DFT results

Compound & Symmetry & Case & Theory & Distance from the B atom to its nearest neighbour, Se (charge +3) [Å] & Distance from the B atom to its nearest neighbour, Zn (charge +1) [Å] & Distance from the B atom to its nearest neighbour, Se (charge 0) [Å] & Distance from the B atom to its nearest neighbour, Se (charge -1) [Å] \\
\hline
MgZnSe2 & P-4m2 & interstitial B, an ordered alloy & hybrid DFT (HSE06) & 2.10 & 1.95 & 1.88 & 1.95 \\